We ran RPBE on a (001)-oriented Ga1 La1 Ru1 surface (space group P4/nmm) and found that its RPBE molecular adsorption energy of N2 is -0.11 eV. We ran RPBE on a (100)-oriented Al1 La1 Ni1 surface (space group C2/m) and found that its RPBE molecular adsorption energy of N2 is -0.70 eV. When a (001)-oriented Ag1 Ca2 Ga1 surface (space group Amm2) is calculated with RPBE, the RPBE molecular adsorption energy of N2 is -0.15 eV. We ran RPBE on a (001)-oriented Ca1 Ga1 La1 Pd1 surface (space group Amm2) and found that its RPBE molecular adsorption energy of N2 is -0.36 eV. We ran RPBE on a (11-21)-oriented Ag2 Cu1 In3 Y3 surface (space group P-62m) and found that its RPBE molecular adsorption energy of N2 is -0.34 eV. We ran RPBE on a (001)-oriented Ge1 P1 Ru2 Th1 surface (space group I4mm) and found that its RPBE molecular adsorption energy of N2 is -0.40 eV. When the (101) surface of YNiSn (space group Pnma) is calculated with RPBE, the RPBE molecular adsorption energy of N2 is -0.66 eV. When a (111)-oriented C2 Ni1 Th1 surface (space group Amm2) is calculated with RPBE, the RPBE molecular adsorption energy of N2 is -0.50 eV. When a (10-12)-oriented La1 Ni1 P1 surface (space group P6_3/mmc) is calculated with RPBE, the RPBE molecular adsorption energy of N2 is -0.61 eV. When a (0001)-oriented As1 Pt1 Tm1 surface (space group P6_3/mmc) is calculated with RPBE, the RPBE molecular adsorption energy of N2 is -0.55 eV. When a (11-21)-oriented Mo1 P1 Zr1 surface (space group P-62m) is calculated with RPBE, the RPBE molecular adsorption energy of N2 is -1.33 eV. We ran RPBE on a (110)-oriented Co1 Si2 Sm1 surface (space group Cmcm) and found that its RPBE molecular adsorption energy of N2 is -0.41 eV. We ran RPBE on a (11-21)-oriented Fe2P-type CoNiP surface and found that its RPBE molecular adsorption energy of N2 is -0.15 eV.